First-principles data

[rev-vdW-DF2] Mo4Se7Te [Cm], +2% uniaxial strain along [001], other dimensions held (remark: doubtful): conduction-band effective mass = 0.62 mₑ
[r2SCAN meta-GGA] dicobalt silicide [Fm-3m], spins alternating (001) planes (remark: doubtful: it includes the strain energy of another functional's geometry): E − E(FM start) = 5.97 meV per Co atom
[HSE06 hybrid DFT] LiScO2 [P41212]: calculated minimum vertical band gap = 5.919 eV
[PBE+D3(BJ)] InGaTe2, 2D form (remark: doubtful): electron affinity = 4.05 eV
[DFT (PBEsol)] In2TeS [R-3m], at 1 GPa: relative volume variation = -1.676 %
[PET-MAD-S 1.6 (machine-learned potential)] WMoO6 [P4/nmm], +1% biaxial strain in the (110) plane: frequency of the lowest Γ-point optical mode (negative values denote imaginary frequencies) = -219.3 cm-1
[DFT (PBEsol)] Ru3RhCo2Al6 [Cmmm]: ΔE_f = -0.70 eV per atom
[DFT-LDA] CdAuSb [P4/nmm], at 4 GPa: density of states at the Fermi level = 0.245 states/eV per atom
[PBE+D3(BJ)] PbSiAs2 [R3m]: volume per atom = 28.4 Å^3/atom
[r2SCAN meta-GGA] NbCrAlC [P-6m2], +0.8% biaxial strain in the (11-20) plane: cell length a = 3.005 Å, length of lattice vector c = 13.35 Å, density = 5.890 g/cm³, mean nearest-neighbour distance = 2.229 Å, min. Nb–1NN distance = 2.180 Å, distance from niobium to the furthest atom in its first coordination sphere = 2.188 Å
[GLLB-SC] potassium hexafluorohafnate [Fm-3m]: calculated bandgap = 12.42 eV
[revPBE] NaLiNb2O6 [R3], +1.6% biaxial strain in the (11-20) plane, other dimensions held: conduction-band effective mass = 1.23 mₑ